Simulation summary

At the r2SCAN meta-GGA level, Ca₂AgHgF₈ in #2 shows an abs(m_spin) on Ag (SOC) of 0.58 μ_B.
At the r2SCAN meta-GGA level, Ta₂FeRh₉ in #123 shows an abs(m_spin) on Fe (SOC) of 3.43 μ_B and a total spin magnetic moment with spin-orbit coupling of 3.97 μB per formula unit.
According to r2SCAN meta-GGA, Ag₂CuPuO₆ in #12 has an abs(m_spin) on Pu (SOC) of 1.12 μ_B and a total spin magnetic moment with spin-orbit coupling of 0.97 μB per formula unit.
According to r²SCAN+U, LiCr2SbO6 in R3 has an abs(m_spin) on Cr (SOC) of 2.46 μ_B and a total spin magnetic moment with spin-orbit coupling of 6.00 μB per formula unit.
At the r²SCAN+U level, RbTl2PuI6 in R3 shows an abs(m_spin) on Pu (SOC) of 4.76 μ_B and a total spin magnetic moment with spin-orbit coupling of 4.86 μB per formula unit.
According to r²SCAN+U, CeBi2O4Br in P4/mmm has an abs(m_spin) on Ce (SOC) of 0.78 μ_B.
According to r2SCAN meta-GGA, Th3P4-type Pa₃As₄ has an abs(m_spin) on Pa (SOC) of 0.62 μ_B and a total spin magnetic moment with spin-orbit coupling of 2.49 μB per formula unit.
At the r²SCAN+U level, Sr₂Fe₃Sb(PO₄)₆ in #146 shows an abs(m_spin) on Fe (SOC) of 4.06 μ_B and a total spin magnetic moment with spin-orbit coupling of 5.00 μB per formula unit.
At the r²SCAN+U level, CoSnO₃ (cobalt metastannate) in #148 shows an abs(m_spin) on Co (SOC) of 2.61 μ_B.
According to r²SCAN+U, Co₃Mn₃Sb₂O₁₆ in #1 has an abs(m_spin) on Mn (SOC) of 2.62 μ_B.
According to r2SCAN meta-GGA, Sc5AlSb2 in I4/mcm has an abs(m_spin) on Sc (SOC) of 0.45 μ_B and a total spin magnetic moment with spin-orbit coupling of 3.87 μB per formula unit.
According to r²SCAN+U, Li₂UBr₆ in #12 has an abs(m_spin) on U (SOC) of 1.85 μ_B and a total spin magnetic moment with spin-orbit coupling of 1.90 μB per formula unit.